Computed values

köttigite (Zn3(AsO4)2·8H2O); r2SCAN+rVV10; electron effective mass at 26° from c* 0.41 m_0; me* (4° from [10−1]) 0.45 m_0; conduction-band effective mass along b 0.48 m_0
GeTe (Pnma, #62); r2SCAN+rVV10; electron effective mass along a 0.093 m_0; conduction-band effective mass along b 1.2 m_0; me*[001] 1.6 m_0
Co2VNbGe2 (Pm, #6); r²SCAN; me* (⊥ ab) 0.35 m_0; conduction-band effective mass along b 0.63 m_0; electron effective mass along a 0.65 m_0
BiF5 (C2/c, #15); r2SCAN+rVV10; electron mass 13° off the c-axis 0.89 m_0; effective mass of conduction electrons along a direction inclined 13° to the reciprocal lattice vector a* 1.0 m_0; conduction-band effective mass along b 1.0 m_0